Computed values

r²SCAN+rVV10 predicts that wurtzite CdS has a K/μ of 3.97, a speed of sound (longitudinal) of 4.19 km/s, a v_t of 1.82 km/s, a v_m of 2.05 km/s, a Θ_D of 209 K and a minimum lattice thermal conductivity κ_min of 0.51 W/(m·K). When CdS (P63mc) is measured, the longitudinal speed of sound is 4.5 km/s (single crystal, 300 K, piezoelectrically active mode), the transverse speed of sound is 1.76 km/s and the Debye temperature is 215 K (wurtzite, calorimetric, low-temperature limit).
r2SCAN meta-GGA gives BaPd3Sn2 in P6/mmm a C_abs/V of a small sphere in water (400–700 nm) of 23 μm²/μm³ and a C_abs/V of a small sphere in water (700–1350 nm) of 9.2 μm²/μm³.
r²SCAN+rVV10 shifted to the HSE06 gap gives Hg2CdTe2S in Cmc21 a real part of the refractive index for E ∥ a at 589 nm of 3.15, a refractive index at 589 nm for light polarized along b of 3.14 and a refractive index along the c axis at 589 nm of 3.15.
r2SCAN meta-GGA predicts that Li5SiN3 in C2/c, No. 15 has a density-of-states mass of conduction electrons of 0.53 mₑ, an effective conduction band density of states (300 K) of 9.7e+18 cm⁻³, a gap to the next-higher conduction band of 0.00 eV, a m_h of 1.8 mₑ, a density of states effective mass of holes of 4.3 mₑ and an effective density of states in the valence band at 300 K of 2.2e+20 cm⁻³.
r2SCAN meta-GGA predicts that AgPd2Rh3Se8 in R3m, No. 160 has an average QTAIM atomic volume of Ag of 22.4 Å^3, an average QTAIM atomic volume of Pd of 19.4 Å^3, an average QTAIM atomic volume of Rh of 15.5 Å^3 and an average QTAIM atomic volume of Se of 23.0 Å^3.
r2SCAN meta-GGA predicts that Fe3Ni2 in Pmna, No. 53 has an EFG tensor eigenvalue V_zz for Ni of 1.37 ×10²¹ V/m², an asymmetry parameter η of the Ni EFG tensor of 0.83, an abs(C_Q) for Ni of 5.37 MHz and a maximum nickel nuclear quadrupole resonance (NQR) frequency of 2.98 MHz.
r2SCAN meta-GGA predicts that TiNb4Mo3 in Pmmm, No. 47 has a bulk modulus K of 200 GPa.
r2SCAN meta-GGA predicts that La5PdGa2 in Pbam, No. 55 has a C_abs/V of a small sphere in water (400–700 nm) of 22 μm²/μm³ and a C_abs/V of a small sphere in water (700–1350 nm) of 5.2 μm²/μm³.
r2SCAN meta-GGA predicts that YAg6Al4 in P-6m2 has an imaginary dielectric function ε_2 (interband only) at 3 eV of 12 and an imaginary dielectric function ε_2 (interband only) at 5 eV of 4.7.
r2SCAN meta-GGA predicts that TaRh2 in C2/m, No. 12 has a theoretical band gap with SOC of 0.00 eV.
r²SCAN+U+rVV10 gives Rb2KMnCl6 in P21/c an abs(C_Q) for K of 3.19 MHz, a maximum potassium nuclear quadrupole resonance (NQR) frequency of 1.63 MHz, an EFG tensor eigenvalue V_zz for Mn of -5.65 ×10²¹ V/m², an asymmetry parameter η of the Mn EFG tensor of 0.21, an abs(C_Q) for Mn of 45.1 MHz and a maximum manganese nuclear quadrupole resonance (NQR) frequency of 13.4 MHz.
r2SCAN meta-GGA gives LaPdAl6 in P4/mmm an abs(C_Q) for Pd of 53.8 MHz and a maximum palladium nuclear quadrupole resonance (NQR) frequency of 16.1 MHz.
r2SCAN meta-GGA predicts that Ti3MoIn2 in Cmmm, No. 65 has a shear modulus G of 58.8 GPa, a modulus of elasticity of 153 GPa, a Poisson ratio of 0.30, a crystallographic density D_x of 7.30 g/cc, a bulk modulus of elasticity of 127 GPa and a universal elastic anisotropy index of 1.4.
r2SCAN meta-GGA gives CsLiCl2F8 in C2/m, No. 12 an E_form of -1.49 eV/atom.
r2SCAN meta-GGA predicts that SrYF5 in C2/c, No. 15 has a bandgap (r2SCAN, SOC not included) of 8.04 eV.
r²SCAN+rVV10 gives K2ZnSe2 in Ibam, No. 72 an occupation n_3p per K atom of 6.0, a K 3p-band center vs. VBM (occupied states) of -13.28 eV, an occupation n_3d per Zn atom of 10, a Zn 3d-band center vs. VBM (occupied states) of -5.95 eV, an occupation n_4p per Se atom of 5.3 and a Se 4p-band center vs. VBM (occupied states) of -1.22 eV.
r²SCAN+rVV10 predicts that C7H14Br2O3 in Pmn21 has an average QTAIM atomic volume of C of 8.1 Å^3, an average QTAIM atomic volume of H of 6.7 Å^3, an average QTAIM atomic volume of O of 13.7 Å^3 and an average QTAIM atomic volume of Br of 35.7 Å^3.
r²SCAN+U+rVV10 predicts that C14H30CoN2O16 in P-1, No. 2 has an electron effective mass at 14° from the a axis of 7.4 mₑ and an effective electron mass m*_e (∥ [111]) of 12 mₑ.
r²SCAN+U predicts that double perovskite Sr2NiTeO6 in C2/m, No. 12 has a magnetic moment of 0.00 μ_B/atom.
r2SCAN meta-GGA predicts that GdYAg2O4 in P-3m1, No. 164 has a hole effective mass in the ab plane of 2.3 mₑ and a hole effective mass along the c axis of 12 mₑ.
HSE06 hybrid DFT predicts that Na2AgPbF8 in Cmmm, No. 65 has a magnitude of the largest Ag magnetic moment within atomic spheres of 0.58 Bohr magnetons and a magnitude of the largest F magnetic moment within atomic spheres of 0.12 Bohr magnetons.
r2SCAN meta-GGA gives ZnGa2TeO6 in C2/c, No. 15 a dE_g/dP of 9.7 meV/GPa, a theoretical V(dE_g/dV) of -1.04 eV and a bulk modulus of elasticity of 107 GPa.
r2SCAN meta-GGA gives HfNiGe in Pnma, No. 62 (remark: metallic, and in good metals electrons carry most of the heat) a K/μ of 1.82, a speed of sound (longitudinal) of 5.13 km/s, a v_t of 2.89 km/s, a v_m of 3.21 km/s, a Θ_D of 387 K and a minimum lattice thermal conductivity κ_min of 0.99 W/(m·K).
r2SCAN meta-GGA predicts that Au7Zn2Al2 in Imm2, No. 44 has an Au–Zn nearest-neighbor distance of 2.57 Å and an Au–Al nearest-neighbor distance of 2.65 Å.
r2SCAN meta-GGA predicts that ScPt2Ga in P6_3/mmc, No. 194 has an occupation n_3d per Sc atom of 1.7, a band center ε_3d − E_F of occupied Sc states of -2.57 eV, an occupation n_5d per Pt atom of 9.0, a band center ε_5d − E_F of occupied Pt states of -3.60 eV, an occupation n_4s per Ga atom of 1.3 and a band center ε_4s − E_F of occupied Ga states of -7.07 eV.
HSE06 hybrid DFT gives inverse perovskite Rb3AuO a theoretical energy band gap of 0.99 eV.
r²SCAN+U gives Ce3ZrO7 in Cmcm, No. 63 a cell volume per atom of 14.7 A^3/atom.
r²SCAN+rVV10 predicts that Tl2PaBr4F2 in C2/m, No. 12 has a m_e* of 9.40 mₑ.
r2SCAN meta-GGA predicts that Mg6CoSn2 in P-62m, No. 189 has a ⟨q_Bader⟩(Mg) of 1.45 e, a ⟨q_Bader⟩(Co) of -4.08 e and a ⟨q_Bader⟩(Sn) of -2.30 e.
r2SCAN meta-GGA predicts that Cs2TlIn3F12 in R-3m, No. 166 has an E_form of -2.80 eV/atom.
HSE06 hybrid DFT predicts that NaBiIn4S8 in R3m has a theoretical direct band gap of 1.50 eV, a theoretical band gap with SOC of 0.64 eV and a theoretical minimum vertical band gap in the presence of SOC of 1.50 eV.
r2SCAN meta-GGA predicts that AgAl7 in R-3m, No. 166 has an E_form of 0.00 eV/atom.